Computed values

r2SCAN+rVV10 predicts that zinc blende GaN with Li on 12.5% of the cation sites and Hf on 25% of the cation sites (stress-free, one quasi-random Ga30Hf12Li6N48 cell) has an effective coordination number of N of 3.9 and a mean bond length of N of 1.989 Å.
r2SCAN+rVV10 gives Be/Ge co-doped zinc-blende GaN (8.33% Be and 8.33% Ge, as fractions of cation sites) (fully relaxed, single Ga40Be4Ge4N48 SQS) an effective coordination number of N of 3.9 and a mean bond length of N of 1.920 Å.